Calculated properties

Calculations on thermal ALD of RuSi on Ru/Si-terminated CsCl-type RuSi(110) from RuH2(PF3)4, then SiCl4, then H2 (doses: 10 Pa for 2 s then 100 Pa for 10 s then 100 Pa for 10 s, with 5 s purges) with a mean-field microkinetic model on r²SCAN+rVV10//rev-vdW-DF2 (worse than guessing on published processes) (remark: this model missed its lab check; growth from the precursor alone may be false; self-limited growth, off the film's composition; not yet steady) yield a net growth per cycle (GPC) of Ru at 200 °C of 0.54 atoms/nm². Calculations on diffusion of the pair of substitutional S and a vacancy on Ru sites along the Σ7 (321)[-111] symmetric tilt grain boundary in CsCl-type RuAl with RPBE (remark: not checked against measurements; the defect's lowest form includes an antisite, and might come apart) yield a segregation energy referenced to the identical defect in bulk RuAl (negative values favor segregation) of -1.53 eV. With ωB97X-D3(BJ), we obtain for the transition state of the gas-phase oxidative addition Rh(EtCp) + PH3 → RhH(EtCp)(PH2) (elementary step 2/2, S = 1 spin surface) a P–H distance (bond broken in the reaction) of 1.97 angstrom, a MBO(P–H) for the bond broken during the reaction of 0.32, a Rh–P separation for the bond created by the reaction of 2.22 angstrom, a Rh–P Mayer BO (bond made in the reaction) of 0.97, a Rh–H separation for the bond created by the reaction of 1.60 angstrom and a Rh–H Mayer BO (bond made in the reaction) of 0.64. Calculations on H3PO4-induced splitting of Sn(OH)F2-OSn(OH)3 (SnO2 model cluster) at its Sn–O bond under aqueous conditions (3 additional explicit water molecules, 1 M etchant, pathway in which the metal first binds the incoming group) with ωB97M-V/SMD//B3LYP-D4 (remark: this method missed its lab check; no saddle was found, so a constrained structure stands in for it; includes the metal's uptake of water; the metal may hold too few waters; forms with a further bridge, which can be much lower, were left out) yield a ΔE(TS2, Sn–O cleavage) relative to separated reactants of -195.4 kJ/mol. With LAK on r²SCAN geometries, we obtain for an O atom (bonded to 2 In, 1 Ga and 1 Zn at 1.85 to 2.34 Å) in amorphous mixed oxide of indium, gallium and zinc in the atomic proportions 1:4:1 (sample 5, generated by quenching, no defect introduced) (remark: such values missed their lab check; a learned potential made the glass) a ¹⁷O quadrupolar coupling constant C_Q of 3.34 MHz. Calculations on a 5-atom Mn cluster on α-cristobalite SiO2(101) with 4.9 F per nm² (lowest form found, unreacted with the surface) with GGA-PBEsol (remark: the same calculation in r2SCAN+rVV10 missed its lab check; a much lower form may have been missed; rests on an intact structure that is metastable against reacting with the surface; a cluster changed between flat and heaped in this method; the flat form may be barely stable, or a saddle; the flat form isn't level) yield an island binding energy per atom with respect to well-separated adatoms (> 0 if bound) of 1.82 eV, an energy cost of splitting off one atom as an isolated adatom of 3.38 eV, an Eb = (E_slab + n E_atom − E_cluster/slab)/n of 1.88 eV and an energy to split into supported clusters of 3 and 2 atoms of 3.53 eV. Calculations on an In atom (bonded to 5 O; 2.84 Å from the defect) at interstitial H (charge +1; as a hydroxyl; nearest metals Zn at 2.3 Å, Zn at 2.5 Å, In at 2.8 Å, In at 2.8 Å and In at 3.0 Å) in In-Zn-O in the amorphous phase (In:Zn at. ratio 1:3) with r2SCAN meta-GGA (remark: such values missed their lab check, which had only other elements; a learned potential made the glass; includes a lasting rearrangement of the glass; the sign means little, as η is near 1) yield a C_Q(¹¹⁵In) of -191 MHz and an EFG asymmetry parameter η of 0.99. With r²SCAN with HSE06 band edges, we obtain for Zn on Ga's site in Ga3AlP4 (P-43m) (an ordered alloy, in the growth that favours it most, with chemical potentials relative to the elements of -0.2 eV for Zn and -0.65 eV for Ga) (remark: not checked against measurements) an energy of formation for net charge -1 with the electron chemical potential at the VBM of 1.09 eV and a defect formation energy at mid-gap of -0.05 eV. With r²SCAN+rVV10//rev-vdW-DF2, we obtain for SiCl4 adsorbed on the Si-terminated (10-12) face of TaSi2 after preadsorption of 3.9 N(CH3)2 species per nm² (slab cell with a surface area of 1.53 nm²) (remark: the same calculation in rev-vdW-DF2 missed its lab check on clean surfaces) an adsorption energy E_ads (negative = bound) of -0.43 eV and a shift in adsorption energy vs. the clean surface (positive if weaker) of -0.01 eV. Calculations on orthorhombic YCoGe2 (Cmcm, orthorhombic) with LAK (remark: not checked against measurements) yield an areal ballistic conductance for transport normal to the (111) plane of 0.643 ×10¹⁵ S/m² and a ⟨G/A⟩ in the ballistic limit, averaged over all plane normals of 0.548 ×10¹⁵ S/m². With r2SCAN meta-GGA, we obtain for a freestanding 1.13 nm (112) film of tetragonal NbAs (I4_1md, tetragonal) (asymmetric slab of 10 atomic layers, ordered H adlayer (3.2 atoms/nm²) on the Nb-terminated top surface) (remark: magnetic here, unlike the bulk, perhaps spuriously) a geometry-optimised interlayer separation (layers 1 and 2 from the top) of 0.007 angstrom, a geometry-optimised interlayer separation (layers 2 and 3 from the top) of 2.040 angstrom and a geometry-optimised interlayer separation (layers 3 and 4 from the top) of 0.454 angstrom. With HSE06 ΔSCF on r²SCAN+rVV10 geometries, we obtain for a Cl atom (bonded to 2 Ga of the surface) of reacted TaCl5 (split into Cl4Ta (on Ga and O) and Cl (on Ga)) on pristine (010) facet of β-phase Ga2O3 (surface concentration Γ = 0.73 nm⁻²) (remark: not checked against measurements; the surface is metastable, as it has a lower form; other products may be lower) a Cl 2p3/2 core-electron binding-energy shift relative to molecular TaCl5 in the gas phase, Cl bound to Ta, mean over 5 atoms of -0.47 eV. With r2SCAN meta-GGA, we obtain for the complex formed by H at an interstitial site and an O self-interstitial in monoclinic HfO2 (net magnetization 1 μB (q = -2), 0 μB (q = -3), metastable geometry for q = -2) (remark: one charge is never the lowest (negative U); the pair isn't bound at some charges; from an extrapolated curve; such barriers missed their lab check, and real ones can be far lower) an electron capture barrier Eb (classical, CCD, initial charge state q = -2) of 0.04 eV. Calculations on a Hf atom (bonded to 4 O, and to Mo of the surface) of intact adsorbed Hf(OEt)4 on bare Mo(110) (coverage 0.65 per nm²) with r²SCAN ΔSCF on r²SCAN+rVV10 geometries (remark: its lab check passed, but had no case like this; its calibration, in a metal, may not carry over; less sure for a transition metal in a compound) yield an EB(Hf 4f7/2) (EF = 0, calibrated to one experimental line) of 15.18 eV. Calculations on gaseous Ni(NH2NH)(EtCp) with ωB97X-D3(BJ) yield a dipole moment of 3.38 D. Calculations on an In atom (bonded to 6 O at 2.08 to 2.33 Å) in amorphous In-Zn oxide (In:Zn = 5:1) (defect-free, quenched sample 4) with LAK on r²SCAN geometries (remark: such values missed their lab check, which had only other elements; a learned potential made the glass; the sign means little, as η is near 1) yield a C_Q(¹¹⁵In) of -241 MHz. With r2SCAN meta-GGA, we obtain for ruthenium interstitial in amorphous SnO2 (EF = Eg/2 above the VBM) (remark: not checked against measurements; a learned potential made the glass; the cell was lower at charge +1, +2, +3 and +4, which isn't counted; charge or spin leaves the guest in some cells) an energetically favoured charge state of 0.00 e. Calculations on a 3-atom Bi cluster on bare rutile TiO2(110) (lowest form found, unreacted with the surface) with GGA-PBEsol (remark: the same calculation in r2SCAN+rVV10 missed its lab check; depends on the slab's thickness) yield an island binding energy per atom with respect to well-separated adatoms (> 0 if bound) of 1.36 eV, an energy cost of splitting off one atom as an isolated adatom of 2.33 eV and an Eb = (E_slab + n E_atom − E_cluster/slab)/n of 2.40 eV. With PBEsol in Quantum ESPRESSO on r²SCAN+rVV10 geometries, we obtain for the short-circuited Pt/BaTiO3/Pt heterostructure (tetragonal P4mm film, all layers (001)-oriented) (17 cation planes thick, BaO-terminated, fcc Pt electrodes strained to the film, abrupt single-domain model) (remark: the same calculation in HSE06 missed its lab check) an EC − EF at the interface that the polarisation points away from of 0.47 eV, an electron injection barrier at the electrode to which the polarization points of 0.89 eV, a hole barrier height for polarization directed away from the interface of 1.37 eV and a Schottky barrier for holes ΦBp (P toward the contact) of 0.94 eV. Calculations on V_Si near the interface of SiO2 on a strain-relaxed Si0.25Ge0.75(001) substrate (8.0 Å from interface 1 on the Si0.25Ge0.75 side, at a site with 3 Ge and 1 Si nearest neighbours) with r2SCAN meta-GGA (remark: one site in one model; includes a wider rearrangement of the stack; not converged with the cell's size; the same calculation in HSE06 missed its lab check) yield a (0/-1) charge transition level above the VBM of Si0.25Ge0.75 of 0.00 eV and a (-1/-2) charge transition level above the VBM of Si0.25Ge0.75 of 0.19 eV. With r²SCAN on HSE06 geometries, we obtain for the complex formed by Ca at the Ga position and Sn at the Ga position in wurtzite GaN (P6_3mc, hexagonal) (charge +1, spin 1/2, about C1 symmetry, nucleus: Ga with 4 N at 1.92 to 1.99 Å, 1.99 Å from the atom with the most spin) (remark: the isotropic part lacks core polarization; in a test radical the isotropic part was over 25% off the all-electron value) an isotropic hyperfine parameter a(⁶⁹Ga) of -80.9 MHz and an axial hyperfine coupling constant b of ⁶⁹Ga (with A∥ = a + 2b) of -2.27 MHz. With r2SCAN meta-GGA, we obtain for the complex formed by Ga at the Hf position and an O vacancy defect in ordered Hf0.5Zr0.5O2 (Pc, monoclinic) (polar o-phase, (001) planes stacked Hf/Zr/Hf/Zr, q = -3, O site with 2 × d(Hf–O) of 2.04–2.14 Å and 1 × d(Zr–O) of 2.17 Å) (remark: such values missed their lab check) an O 1s initial-state CLS (binding-energy scale, perfect-crystal reference) of one atom at a distance of 2.1 Å from the defect centre of -0.24 eV, an O 1s initial-state CLS (binding-energy scale, perfect-crystal reference) of one atom at a distance of 2.3 Å from the defect centre of -0.47 eV, an O 1s binding energy shift from the defect-free crystal in the initial-state approximation, for one atom 2.8 Å from the defect centre (lower value of 2 site types at this distance) of -0.98 eV, an initial-state chemical shift of the oxygen 1s binding energy, referenced to the perfect lattice, for the atom with the higher value of 2 distinct kinds lying 2.8 Å from the centre of the defect of -0.89 eV, an O 1s initial-state CLS (binding-energy scale, perfect-crystal reference) of one atom at a distance of 3.0 Å from the defect centre of -0.25 eV and an initial-state chemical shift of the oxygen 1s binding energy, referenced to the perfect host, for the atom with the 3rd highest value among 3 distinct kinds located 3.2 Å from the centre of the defect of -1.00 eV. Calculations on aqueous-phase Si–O bond cleavage by H2O in a Si(CH3)(OH)2-OSiH3 cluster model of low-k organosilicate glass (pure water, 6 explicit water molecules added, via the associative pathway) with ωB97M-V/C-PCM//B3LYP-D4 (remark: this method missed its lab check) yield a Gibbs free energy of activation ΔG‡ at 25 °C for the greatest climb from the reactants or any previously reached minimum of 105.0 kJ/mol and a log10 of the Eyring rate constant per bond (s⁻¹) in pure water at 25 °C of -5.6. With r2SCAN meta-GGA, we obtain for an O atom (bonded to 2 Ga and 1 Zn; 2.98 Å from the defect) at an O vacancy (charge 0; the missing O was bonded to 2 In and 1 Ga; nearest metals Zn at 1.5 Å, Ga at 1.8 Å, In at 2.2 Å, In at 2.4 Å and In at 3.7 Å) in amorphous mixed oxide of indium, gallium and zinc in the atomic proportions 1:2:1 (remark: not checked against measurements; a learned potential made the glass; with the core hole its sign may differ) an O 1s binding energy shift without final-state effects, relative to the O average in the defect-free film of -0.16 eV and an initial-state O 1s core-level binding energy shift relative to the same atom in the defect-free structure of 0.15 eV. Calculations on a Zn atom (with a share of the trapped electrons; neighbours O at 1.95, 1.95 and 2.25 Å; nearest metal Zn at 2.35 Å; 2.14 Å from the defect) at an O vacancy holding one H (charge -1; as H on metal; the missing O was bonded to 1 In and 3 Zn; nearest metals Zn at 1.9 Å, Zn at 2.0 Å, Zn at 2.1 Å, In at 2.6 Å and Zn at 3.1 Å) in In-Zn-O in the amorphous phase (In:Zn at. ratio 1:5) with LAK on r²SCAN geometries (remark: such values missed their lab check; a learned potential made the glass; metals trap two of the electrons, and in HSE06 such forms are almost never as stable as charge +1) yield an electric quadrupole interaction constant C_Q(⁶⁷Zn) of 32.6 MHz and an EFG asymmetry parameter η of 0.83. Calculations on the reaction F* + H* → HF(g) (recombinative desorption) at facing atoms of two dimer rows (Ge-F and Ge-H) on otherwise H-covered Ge(001)-2×1 (2.56 nm² cell) with rev-vdW-DF2//r²SCAN+rVV10 (remark: not checked against measurements; a state with two lone dangling bonds may have a lower, spin-polarized form) yield a net reaction energy to the desorbed, separated products of 1.86 eV, a reaction energy to the adsorbed products, before desorption of 1.40 eV and a desorption energy E_des (gaseous product) of 0.47 eV. With PBEsol on r²SCAN geometries, we obtain for bismuth interstitial in amorphous Ta50Si20N30 (optimized from starting points in the largest free-volume pockets, avg. over sites) (remark: not checked against measurements; a learned potential made the glass; an estimate, as the glass settled further at some sites) an E_sol (ref. bulk Bi) of 2.00 eV. With LAK on r²SCAN geometries, we obtain for an O atom (bonded to 1 In and 2 Ga; 2.57 Å from the defect) at an O vacancy (charge +2; the missing O was bonded to 2 In, 1 Ga and 1 Zn; nearest metals Zn at 2.2 Å, In at 2.3 Å, In at 2.3 Å, Ga at 2.9 Å and Ga at 3.2 Å) in amorphous mixed oxide of indium, gallium and zinc in the atomic proportions 1:3:2 (remark: such values missed their lab check; a learned potential made the glass) a ¹⁷O quadrupolar coupling constant C_Q of 4.00 MHz. With RPBE, we obtain for the rearranged defect originating from C_Pt in orthorhombic PtSi (Pnma, orthorhombic) (remark: not checked against measurements; a lower pair with a displaced host atom isn't counted; the crystal distorts easily, so it may depend on the cell; a host atom left its site as it relaxed) a formation energy above that of the most favorable C site, at the Pt-rich extreme where the formation energy of a native defect falls to zero of 0.00 eV, a formation energy above that of the most favorable C site, at the Si-rich extreme where the formation energy of a native defect falls to zero of 0.00 eV and a formation energy relative to the most stable C site, at the midpoint of the chemical potential range of 0.00 eV. With binary-encounter-Bethe (BEB) theory on G0W0 levels//ωB97X-D3(BJ), we obtain for gaseous AlMe3 (name: trimethylaluminium (TMA)) (remark: not checked against measurements) an electron-impact total ionization cross section (TICS) at 12 eV of 0.537 Å², an electron-impact total ionization cross section (TICS) at 15 eV of 2.01 Å², an electron-impact total ionization cross section (TICS) at 20 eV of 5.35 Å², an electron-impact total ionization cross section (TICS) at 30 eV of 9.76 Å², an electron-impact total ionization cross section (TICS) at 50 eV of 12.9 Å² and an electron-impact total ionization cross section (TICS) at 70 eV of 13.3 Å². Calculations on the band of the bend of SiH bonded to three Si (8 modes per cell) at the reacting site after the step SnCl4(g) → SnCl3* + Cl* (at two bonded surface atoms (bare Si and bare Si)) on Si(110) covered with hydrogen except at the reacting site (1.3 nm² per periodic cell) with GGA-PBEsol (remark: not checked against measurements; the product may have lower forms) yield an IIR per cell (E ⊥ surface) of 2.3 km/mol. With PBE0-D3(BJ)//ωB97X-D3(BJ), we obtain for the gas-phase dissociation NbF4(NHtBu) → NbF4 + NHtBu (remark: not checked against measurements) a ΔE_diss(0 K) of 3.23 eV.